Computed values

HgLi₂GeS₂Se₂ (space group C2)
functional: DFT-PBEsol
hole effective mass mh* harmonically averaged over directions: 0.429 m₀
isotropic shear modulus μ (Hill approximation): 15.47 GPa
polycrystalline Young's modulus (Hill): 41.07 GPa
Poisson's ratio νH in the Hill approximation: 0.327
longitudinal sound speed in the polycrystalline material: 3.572 km/s

In₄BAs₃Sb₂ (space group Cm)
functional: HSEsol+SOC
remark: doubtful: the gap is so narrow that the bands may be inverted
hole effective mass mh* harmonically averaged over directions: 0.052 m₀

YSrNO (space group P4/mmm)
functional: DFT-r2SCAN
hole effective mass mh* harmonically averaged over directions: 0.369 m₀

Ta₃NaLi₂O₉ (space group P3̄m1)
functional: DFT-r2SCAN
hole effective mass mh* harmonically averaged over directions: 1.688 m₀

PbB₂SeS₃ (space group C2)
functional: SCAN
hole effective mass mh* harmonically averaged over directions: 0.505 m₀

Al₂SSe₂ (space group Cm)
functional: TM
hole effective mass mh* harmonically averaged over directions: 0.841 m₀

ordered Mg₀.₆Zn₀.₄O (space group C2/m)
functional: r2SCAN+D4
remark: doubtful
hole effective mass mh* harmonically averaged over directions: 1.007 m₀

IrTaSi (space group F4̄3m)
functional: AM05
hole effective mass mh* harmonically averaged over directions: 0.696 m₀

CuAgAl2Br8 (space group C2)
functional: DFT-r2SCAN
remark: doubtful
hole effective mass mh* harmonically averaged over directions: 4.492 m₀

Y2ScCu3O6 (space group C2/m)
functional: HLE17
remark: doubtful
hole effective mass mh* harmonically averaged over directions: 5.530 m₀

Ba2La2O2S3 (space group C2/m)
functional: MGGAC
remark: doubtful
hole effective mass mh* harmonically averaged over directions: 2.574 m₀

Al₂InSe₃ (space group C2/m)
functional: r2SCAN+D3(BJ)
hole effective mass mh* harmonically averaged over directions: 0.941 m₀